Calculated properties

## amorphous phase of In-Ga-Zn-O with 1:4:1 cation stoichiometry, Ga atom (bonded to 4 O; 3.51 Å from the defect) at interstitial H (charge +1; as a hydroxyl; nearest metals Ga at 2.5 Å, Zn at 2.5 Å, In at 3.0 Å, Ga at 3.4 Å and In at 3.4 Å)
HSE06 on r²SCAN geometries results
remark: such values missed their lab check; a learned potential made the glass
⁷¹Ga quadrupole coupling constant (C_Q): 16.7 MHz

## free pair of neutral calcium and technetium atoms, lowest electronic state found, head-on collision, vs. center-of-mass energy
scalar-relativistic r²SCAN results
remark: not checked against measurements; r2SCAN's free Tc atom has a configuration that isn't the lowest in CCSD(T)
minimum internuclear distance at a collision energy of 1 eV: 1.819 Å
minimum internuclear distance at a collision energy of 3 eV: 1.687 Å
minimum internuclear distance at a collision energy of 10 eV: 1.492 Å
minimum internuclear distance at a collision energy of 30 eV: 1.284 Å
minimum internuclear distance at a collision energy of 100 eV: 1.026 Å
minimum internuclear distance at a collision energy of 300 eV: 0.804 Å

## diamond cubic Si (Fd-3m), Cl on Si's site, net spin 0 μB at charge +1 and 1 μB at charge 0
DD-r²SCAN results
remark: the spin is unsure; may be a broken-symmetry spin state
mass-weighted lattice relaxation ΔQ between the +1 and 0 charge states: 3.09 amu^½ Å
largest single-atom relaxation between charge states +1 and 0: 0.43 Å

## amorphous SiO2 with a surface OH concentration of 4.1 per nm², reaction O-H* + O-Hf(NEt2)3* → (O)2Hf(NEt2)2* + HNEt2 (later ligand exchange; following O-H* + Hf(NEt2)4 → O-Hf(NEt2)3* + HNEt2; the grafted Hf is bonded to one O of the surface), 1.45 nm² supercell
r²SCAN+rVV10 results
remark: may be largely strain; one patch of a glass that a learned potential made
new Hf-O bond length in the product: 1.97 Å

## gas-phase dissociative ionization e⁻ + iBu → C3H6⁺ + CH3 + 2 e⁻, parent molecule: isobutyl radical
ωB97M-V//ωB97X-D3(BJ) results
remark: not checked against measurements
0 K thermochemical threshold energy: 10.36 eV

## bare AlN(10-10), O atom (in CHO2; bonded to C, and to Al of the surface; one of 2 alike) of reacted HCOOH (split into CHO2 (on Al) and H (on N)), coverage 1.08 per nm²
r²SCAN+rVV10 results
remark: other products may be lower
interatomic distance between bonded O and C atoms: 1.25 Å
bond length between adsorbate O and surface Al: 1.87 Å
vertical distance above the highest heavy atom of the adsorbate-free surface: 1.8 Å

## an extra Al atom in amorphous SiOₓ with x = 1.75, charge 0, mean over cells' lowest sites
DD-PBE0 on r²SCAN geometries results
remark: not checked against measurements; the glass is a bond-switching model
dissolution energy with respect to a free Al atom: -1.16 eV

## tetragonal WSi2 (I4/mmm, No. 139)
PBEsol results
unit-cell parameter a: 3.2026 Å
c: 7.8158 Å
lab value: a = 3.212, c = 7.835 Å (MoSi2 type)